{"formula": "ZrCuSiAs-type LaMnAsO", "sg": "P4/nmm", "case": "at a temperature of 300 K", "xc": "r²SCAN", "lattice thermal conductivity along the a axis within a single 100 nm grain [W m-1 K-1]": 8.7, "intragranular κ_lat along the b axis (grain size 100 nm) [W m-1 K-1]": 8.7, "c-axis lattice thermal conductivity of a single 100 nm grain [W m-1 K-1]": 2.2}
{"formula": "Mg2Ge3O8", "sg": "C2/m", "case": "at a temperature of 300 K", "xc": "r²SCAN", "lattice thermal conductivity along the a axis within a single 100 nm grain [W m-1 K-1]": 6.5, "intragranular κ_lat along the b axis (grain size 100 nm) [W m-1 K-1]": 11, "c-axis lattice thermal conductivity of a single 100 nm grain [W m-1 K-1]": 13}
{"formula": "Cu2HgSiTe3Se", "sg": "Cm", "case": "at 300 K", "xc": "r2SCAN+rVV10", "lattice thermal conductivity along the a axis within a single 100 nm grain [W m-1 K-1]": 1.2, "intragranular κ_lat along the b axis (grain size 100 nm) [W m-1 K-1]": 1.1, "c-axis lattice thermal conductivity of a single 100 nm grain [W m-1 K-1]": 0.97}
{"formula": "NdBi2O4I", "sg": "P4/mmm", "case": "at 300 K", "xc": "r²SCAN", "lattice thermal conductivity along the a axis within a single 100 nm grain [W m-1 K-1]": 5.6, "intragranular κ_lat along the b axis (grain size 100 nm) [W m-1 K-1]": 5.6, "c-axis lattice thermal conductivity of a single 100 nm grain [W m-1 K-1]": 0.80}
{"formula": "Sr2CaSnSe4", "sg": "P2/m", "case": "at 600 K", "xc": "r2SCAN+rVV10", "lattice thermal conductivity along the a axis within a single 100 nm grain [W m-1 K-1]": 1.0, "intragranular κ_lat along the b axis (grain size 100 nm) [W m-1 K-1]": 1.2, "c-axis lattice thermal conductivity of a single 100 nm grain [W m-1 K-1]": 1.0}
{"formula": "2H delafossite CuGaO2", "case": "at a temperature of 600 K", "xc": "r²SCAN", "lattice thermal conductivity along the a axis within a single 100 nm grain [W m-1 K-1]": 6.6, "intragranular κ_lat along the b axis (grain size 100 nm) [W m-1 K-1]": 6.6, "c-axis lattice thermal conductivity of a single 100 nm grain [W m-1 K-1]": 11}
{"formula": "ScOF", "sg": "P2_1/c", "case": "at a temperature of 300 K", "xc": "r²SCAN", "lattice thermal conductivity along the a axis within a single 100 nm grain [W m-1 K-1]": 5.2, "intragranular κ_lat along the b axis (grain size 100 nm) [W m-1 K-1]": 4.7, "c-axis lattice thermal conductivity of a single 100 nm grain [W m-1 K-1]": 5.8}
{"formula": "bismuth rhodium oxide (BiRhO3)", "sg": "R3c", "case": "at a temperature of 600 K", "xc": "r²SCAN", "lattice thermal conductivity along the a axis within a single 100 nm grain [W m-1 K-1]": 3.3, "intragranular κ_lat along the b axis (grain size 100 nm) [W m-1 K-1]": 3.3, "c-axis lattice thermal conductivity of a single 100 nm grain [W m-1 K-1]": 3.1}